{"formula": "Eu2 In1 N1", "sg": "Cmcm", "xc": "r²SCAN+U", "total-energy difference between valence configurations (trivalent minus divalent) [eV per ion]": 0.18, "(V_divalent − V_trivalent)/V_divalent [%]": 11.2}
{"formula": "Ba2 Eu2 O1 Sb2", "sg": "I4/mmm", "xc": "r²SCAN+U", "total-energy difference between valence configurations (trivalent minus divalent) [eV per ion]": 1.26, "(V_divalent − V_trivalent)/V_divalent [%]": 6.0}
{"formula": "Eu1 Hf1 P2", "sg": "R-3m", "xc": "r²SCAN+U", "total-energy difference between valence configurations (trivalent minus divalent) [eV per ion]": 0.34, "(V_divalent − V_trivalent)/V_divalent [%]": 6.5}
{"formula": "Eu2Pd3AuGa4", "sg": "P-4m2", "xc": "r²SCAN+U", "total-energy difference between valence configurations (trivalent minus divalent) [eV per ion]": 0.70, "(V_divalent − V_trivalent)/V_divalent [%]": 6.1}
{"formula": "B1 Cl1 Eu2 H6", "sg": "Cm", "xc": "r²SCAN+U", "total-energy difference between valence configurations (trivalent minus divalent) [eV per ion]": 2.02, "(V_divalent − V_trivalent)/V_divalent [%]": 3.4}
{"formula": "As1 Eu1 Pt1", "sg": "I4₁md", "xc": "r²SCAN+U", "total-energy difference between valence configurations (trivalent minus divalent) [eV per ion]": 0.48, "(V_divalent − V_trivalent)/V_divalent [%]": 6.1}
{"formula": "As2 Eu1 Sr1", "sg": "P6₃/mmc", "xc": "r²SCAN+U", "total-energy difference between valence configurations (trivalent minus divalent) [eV per ion]": 0.72, "(V_divalent − V_trivalent)/V_divalent [%]": 5.3}
{"formula": "Au1 Eu2 H1 Pd5", "sg": "Pmmm", "xc": "r²SCAN+U", "total-energy difference between valence configurations (trivalent minus divalent) [eV per ion]": 0.06, "(V_divalent − V_trivalent)/V_divalent [%]": 2.7}
{"formula": "Eu1 Sb2 Zn2", "sg": "P-3m1", "xc": "r²SCAN+U", "total-energy difference between valence configurations (trivalent minus divalent) [eV per ion]": 1.68, "(V_divalent − V_trivalent)/V_divalent [%]": 5.6}
{"formula": "Eu2 Ir1 Pd1", "sg": "Fm-3m", "xc": "r²SCAN+U", "total-energy difference between valence configurations (trivalent minus divalent) [eV per ion]": -0.02, "(V_divalent − V_trivalent)/V_divalent [%]": 5.5}
{"formula": "YbOCl (ytterbium oxide chloride)", "sg": "R-3m", "xc": "r²SCAN+U", "total-energy difference between valence configurations (trivalent minus divalent) [eV per ion]": -2.79, "(V_divalent − V_trivalent)/V_divalent [%]": 2.2}
{"formula": "Eu1 Ga2 Ru1", "sg": "Cmcm", "xc": "r²SCAN+U", "total-energy difference between valence configurations (trivalent minus divalent) [eV per ion]": 0.37, "(V_divalent − V_trivalent)/V_divalent [%]": 8.6}
{"formula": "As1 Eu1 H1 Rh1", "sg": "P4/nmm", "xc": "r²SCAN+U", "total-energy difference between valence configurations (trivalent minus divalent) [eV per ion]": 0.69, "(V_divalent − V_trivalent)/V_divalent [%]": 10.6}